| crystal | method | remark | static permittivity of the film's bulk crystal along the normal | electronic permittivity of the film's bulk crystal along the normal |
|---|---|---|---|---|
| YF3 (010)/δ-NbN (100) junction | r2SCAN+rVV10 | this method missed its lab check | 8.93 | 2.59 |